{"compound": "RuBiO₃", "space_group": "No. 161", "system": "+1.5% uniaxial strain along [0001]", "method": "SevenNet-l3i5 (machine-learned potential)", "energy relative to the unstrained cell [meV/atom]": 0.543, "uniaxial stress, positive in tension [GPa]": 0.895}
{"compound": "LiInO2", "space_group": "P4/nmm", "system": "-1.5% biaxial strain in the (001) plane", "method": "PBE+D3(BJ)", "energy relative to the unstrained cell [meV/atom]": 3.166, "mean in-plane stress, positive in tension [GPa]": -2.710}
{"compound": "Ti₂SrBaO₆", "space_group": "No. 225", "system": "+4.5% biaxial strain in the (001) plane", "method": "PET-OMat-S (machine-learned potential)", "energy relative to the unstrained cell [meV/atom]": 44.61, "mean in-plane stress, positive in tension [GPa]": 11.44}
{"compound": "BiInZnNi", "space_group": "No. 156", "system": "+1.5% biaxial strain in the (0001) plane", "method": "PBEsol", "remark": "doubtful", "energy relative to the unstrained cell [meV/atom]": 3.835}
{"compound": "CSi₉", "space_group": "No. 82", "system": "+1.5% shear strain between [100] and [001]", "method": "PBEsol", "energy relative to the unstrained cell [meV/atom]": 1.098, "shear stress [GPa]": 1.334}
{"compound": "Ni₃PdSi₄", "space_group": "No. 6", "system": "+1.5% biaxial strain in the (001) plane, other dimensions held", "method": "PET-OMat-S (machine-learned potential)", "energy relative to the unstrained cell [meV/atom]": 6.267, "mean in-plane stress, positive in tension [GPa]": 4.990}
{"compound": "SiO₂", "space_group": "No. 198", "system": "-1.2% uniaxial strain along [110]", "method": "PBEsol", "energy relative to the unstrained cell [meV/atom]": 0.675, "uniaxial stress, positive in tension [GPa]": -0.692}
{"compound": "Ca2Pb3Sn3", "space_group": "P-4m2", "system": "-1.5% biaxial strain in the (001) plane", "method": "PBEsol", "energy relative to the unstrained cell [meV/atom]": 2.106, "mean in-plane stress, positive in tension [GPa]": -0.837}